Computed values

Q: What does rev-vdW-DF2 give for PH3 adsorbed on CoAl(110) exposing both Al and Co atoms?
A: The zero-point energy change on adsorption is 0.1 eV, the net Bader charge on the adsorbate is 0.05 e, the work function change on adsorption (one adsorbate per 0.91 nm²) is -0.53 eV and the highest harmonic wavenumber of the adsorbate is 2295 cm-1.